{"compound": "Al substituting for Co at the coincidence interface of Si-terminated CoSi2(111) with N-terminated wurtzite AlN(000-1)", "system": "A = 1.10 nm² per solute, coincidence lattice of 9:13 surface meshes, azimuthal rotation 13.9°, AlN strained by 0.7% and 0.7%", "method": "DFT-PBEsol", "remark": "not checked against measurements; an idealized interface, with no sites tried inside the AlN", "solute binding energy at the most stable site relative to a substitutional site in bulk CoSi2, negative if bound [eV]": -2.03}
{"compound": "Mn_Co at the Σ3 (112)[1-10] STGB in fluorite-structured CoSi2", "system": "solute coverage of one atom per 1.04 nm²", "method": "DFT-PBEsol", "remark": "not checked against measurements", "solute binding energy at the most stable site relative to a substitutional site in bulk CoSi2, negative if bound [eV]": -0.67}